crystal	theory	remark	result
amorphous Ge15Te78Se7	r²SCAN with HSE06's shift	a learned potential made the glass; this method failed a lab check: Tauc gap, between like materials	calculated E_Tauc 0.701 eV
In16Te84 glass	r²SCAN with HSE06's shift	a learned potential made the glass	refractive index n at λ = 1550 nm 4.602
Si0.54Zr0.25Al0.21O0.74N0.77 glass	r²SCAN	a learned potential made the glass	zero-frequency dielectric constant 12.0
As50Te36Se14 glass	r²SCAN with HSE06's shift	a learned potential made the glass	refractive index n at λ = 1550 nm 3.874
42.6Al2O3·27.9HfO2·12.4La2O3·17.1TiO2 glass	r²SCAN	a learned potential made the glass	zero-frequency dielectric constant 15.1
Sb44S56 glass	r²SCAN with HSE06's shift	a learned potential made the glass; this method failed a lab check: Tauc gap, between like materials	calculated E_Tauc 1.56 eV
SiO1.687N0.209 glass	r²SCAN	a learned potential made the glass	formation energy E_f -2.635 eV/atom
Si0.9B0.1O0.653N0.865 glass	r²SCAN+rVV10	a learned potential made the glass	mass density 2.787 g/cm3; modulus of elasticity 179 GPa; average cation CN 3.89; mean nearest-neighbour bond distance 1.681 Å; ΔEf -1.75 eV/atom
As35Te24Se41 glass	r²SCAN	a learned potential made the glass	zero-frequency dielectric constant 18.2
Ge19Se18S63 glass	r²SCAN+rVV10	a learned potential made the glass	mass density 2.887 g/cm3; modulus of elasticity 12.4 GPa; average coordination number 2.38; mean nearest-neighbour bond distance 2.219 Å; ΔEf -0.116 eV/atom
(In2O3)0.399(ZnO)0.392(SnO2)0.21 glass	r²SCAN	a learned potential made the glass	zero-frequency dielectric constant 15.5
(GeO2)0.82(HfO2)0.18 glass	r²SCAN with HSE06's shift	a learned potential made the glass	calculated E_Tauc 4.76 eV; refractive index n at λ = 633 nm 1.745
(In2O3)0.282(ZnO)0.397(SnO2)0.321 glass	r²SCAN with HSE06's shift	a learned potential made the glass	refractive index n at λ = 633 nm 2.103
(TiO2)0.77(HfO2)0.23 glass	r²SCAN+rVV10	a learned potential made the glass	mass density 5.357 g/cm3; modulus of elasticity 131 GPa; average cation CN 5.88; mean nearest-neighbour bond distance 1.986 Å; ΔEf -3.40 eV/atom
56.5SiO2·30.5CaO·13Al2O3 glass	r²SCAN with HSE06's shift	a learned potential made the glass	calculated E_Tauc 6.45 eV; refractive index n at λ = 633 nm 1.582
amorphous Si94Ca6 oxynitride with 52% N	r²SCAN	a learned potential made the glass	zero-frequency dielectric constant 6.93
amorphous Zr91Hf9 oxynitride with 35% N	r²SCAN	a learned potential made the glass	zero-frequency dielectric constant 26.5
44.6Al2O3·23.2La2O3·10.7Sc2O3·21.4SiO2 glass	r²SCAN	a learned potential made the glass	formation energy E_f -3.341 eV/atom
amorphous As18Se68.9S13.1	r²SCAN+D3	a learned potential made the glass	calculated bandgap energy with band tails omitted 1.62 eV
amorphous Si83Ta17 oxynitride with 12% N	r²SCAN	a learned potential made the glass	calculated band gap (tail states included) 2.84 eV
Zr0.4Hf0.32Al0.28O1.423N0.291 glass	r²SCAN	a learned potential made the glass	zero-frequency dielectric constant 18.9
Ge10Te77Se13 glass	r²SCAN+rVV10	a learned potential made the glass	mass density 5.387 g/cm3; modulus of elasticity 18.3 GPa; average coordination number 2.34; mean nearest-neighbour bond distance 2.706 Å; ΔEf 0.0639 eV/atom
Si64N31H5 glass (at.%, 2.608 g/cm3)	r²SCAN with HSE06's shift	a learned potential made the glass; this method failed a lab check: refractive index	refractive index n at λ = 633 nm 3.233
Ga6Si17Te77 glass	a learned potential	-	mass density 4.905 g/cm3; total atom concentration 27.55 atoms/nm³; average coordination number 2.573
amorphous Hf54Ta25Si14Y7 oxide	r²SCAN with HSE06's shift	a learned potential made the glass	calculated E_Tauc 5.02 eV; refractive index n at λ = 633 nm 2.010
87SiO2·13Ta2O5 glass	a learned potential	-	mass density 3.326 g/cm3; total atom concentration 64.28 atoms/nm³; average cation coordination 4.257
amorphous B72H28 at 2.080 g/cm³	r²SCAN+rVV10	a learned potential made the glass	modulus of elasticity 240 GPa; average coordination number 6.21; mean nearest-neighbour bond distance 1.763 Å; ΔEf 0.127 eV/atom; pressure (p) 13 GPa
amorphous As37Ge31S32	r²SCAN with HSE06's shift	a learned potential made the glass	refractive index n at λ = 1550 nm 3.344
amorphous Zr52Mg48 oxide	r²SCAN+rVV10	a learned potential made the glass	mass density 4.611 g/cm3; modulus of elasticity 136 GPa; average cation CN 5.68; mean nearest-neighbour bond distance 2.087 Å; ΔEf -3.37 eV/atom
Ge24As16Te30Se30 glass	r²SCAN	a learned potential made the glass	zero-frequency dielectric constant 17.3
39.1Ta2O5·49.6SiO2·11.3Nb2O5 glass	r²SCAN	a learned potential made the glass	zero-frequency dielectric constant 12.8
Si0.8Ca0.2O0.957N0.562 glass	r²SCAN+rVV10	a learned potential made the glass	mass density 2.710 g/cm3; modulus of elasticity 112 GPa; average cation CN 4.39; mean nearest-neighbour bond distance 1.891 Å; ΔEf -2.29 eV/atom